DFT results

SbAsSe3 (P21/c); r²SCANh; average volume per atom: 30.0 Å³ per atom